Calculated properties

* Fm-3m Cs2SnCl6(111) on R-3m GeSb2Te4(0001): r2SCAN+rVV10 with HSE06 band edges band offset VBM(film) − VBM(substrate) -3.29 eV, band offset CBM(film) − CBM(substrate) 0.402 eV
* Fm3̄m SrO (100)/Pbam Bi₂Al₄O₉ (001) interface: r2SCAN+rVV10 with HSE06 band edges band offset VBM(film) − VBM(substrate) 0.0139 eV, band offset CBM(film) − CBM(substrate) 0.929 eV
* P3̄m1 BaMg₂As₂ (0001)/C2/m As₂Te₃ (201) interface: r2SCAN+rVV10 with HSE06 band edges band offset VBM(film) − VBM(substrate) 0.357 eV, band offset CBM(film) − CBM(substrate) 1.27 eV
* R-3c Ga2O3(10-11) on R-3c Al2O3(01-12), fit 3: r2SCAN+rVV10 with HSE06 band edges band offset VBM(film) − VBM(substrate) -0.260 eV, band offset CBM(film) − CBM(substrate) -3.82 eV [experimental value: the interface of Al2O3 with Ga2O3: valence band offset 0.5 eV (Ga2O3's edge is the higher, single crystal, gamma-Al2O3 by PLD, XPS Kraut method), conduction band offset 3.16 eV (Al2O3's edge is the higher, sputtered Al2O3, type II, XPS and REELS gaps)]
* Fm3̄m HfO₂ (110)/P4̄m2 CdZnTe₂ (112) [zincblende (110)] interface: r2SCAN+rVV10 with HSE06 band edges band offset VBM(film) − VBM(substrate) -3.03 eV, band offset CBM(film) − CBM(substrate) 0.874 eV
* Fm3̄m TmN (100)/P6₃mc ZnO (101̄0) interface: r2SCAN+rVV10 with HSE06 band edges (remark: 4f levels left out) band offset VBM(film) − VBM(substrate) 2.07 eV, band offset CBM(film) − CBM(substrate) 0.485 eV
* Fm3̄m BaS (100)/R3̄m RbPrSe₂ (101̄4) interface: r2SCAN+rVV10 with HSE06 band edges (remark: 4f levels left out) band offset VBM(film) − VBM(substrate) -0.683 eV, band offset CBM(film) − CBM(substrate) -0.133 eV
* F4̄3m InSb (110)/R3m Ga₃PO₇ (112̄0) interface: r2SCAN+rVV10 with HSE06 band edges band offset VBM(film) − VBM(substrate) 3.13 eV, band offset CBM(film) − CBM(substrate) -2.25 eV